Calculated properties

clean W(110) vs. amorphous SiO2 with 4.1 OH/nm², initial uptake of (cyclopentadienyl)tris(dimethylamido)hafnium after the inhibitor HCOOH (100 Pa; a layer with a one-molecule gap in each cell wherever it stays), precursor partial pressure 10 Pa; transition-state theory on r2SCAN+rVV10 (no better than guessing on published processes) (remark: this method missed its lab check on sticking probabilities; first steps on ideal surfaces, not a film's selectivity; one patch of a glass that a learned potential made; the slab has a lower form; this approach missed its lab check on selectivity; uptake on SiO2 is rough; uptake on W(110) is rough); log10 of the uptake rate on W(110) over that on SiO2 (150 °C) -9.8; log10 of the uptake rate on W(110) over that on SiO2 (250 °C) -10.0